Calculated properties

| compound | system | theory | remark | result |
|---|---|---|---|---|
| the gas-phase dissociative ionization e⁻ + CoCp(CO)(N2) → Co(CO)(N2) + Cp⁺ + 2 e⁻ | - | r²SCAN-D4//ωB97X-D3(BJ) | not checked against measurements; a ground state's spin is unsure | Eth (thermochemical, 0 K) 11.47 eV |
| an interstitial H2 molecule in amorphous InGaZnO4 | mean over sites beside voids, Fermi level at the conduction band minimum, against H2 gas | HSE | a learned potential made the glass; not checked against measurements | energy of formation at charge 0 with H2 remaining intact 0.20 eV |